| formula | case | theory | remark | E_rel (q = +1, from the q = 0 geometry) [eV] | Huang–Rhys factor in charge state +1, starting from the geometry of charge state 0 | effective harmonic phonon energy of the q = +1 potential energy curve in the +1/0 configuration coordinate diagram [meV] | E_rel (q = 0, from the q = +1 geometry) [eV] | Huang–Rhys factor in charge state 0, starting from the geometry of charge state +1 | effective harmonic phonon energy of the q = 0 potential energy curve in the +1/0 configuration coordinate diagram [meV] |
|---|---|---|---|---|---|---|---|---|---|
| rutile GeO2 | W atom occupying a Ge lattice site (W_Ge), net spin moment: 1 μB for charge +1, 2 μB for charge 0 | HSE | such values missed their lab check | 0.85 | 10 | 79 | 0.83 | 10 | 77 |